{"formula": "Rh6VO4(PO4)5", "sg": "#44", "xc": "DFT-HSE06", "calculated smallest valence-to-conduction band separation at the same k-point [eV]": 2.89, "calculated electronic band gap Eg with SOC included [eV]": 2.81}
{"formula": "B2SbP", "sg": "#122", "xc": "DFT-HSE06", "calculated smallest valence-to-conduction band separation at the same k-point [eV]": 1.60}
{"formula": "SrMo2O4", "sg": "#2", "xc": "DFT-HSE06", "calculated smallest valence-to-conduction band separation at the same k-point [eV]": 1.90, "density [g/cm^3]": 6.39, "E_compound − E_competing phases [meV per atom]": 55}
{"formula": "Na2CdGeSe4", "sg": "#82", "xc": "DFT-HSE06", "calculated smallest valence-to-conduction band separation at the same k-point [eV]": 2.50, "calculated electronic band gap Eg with SOC included [eV]": 2.45}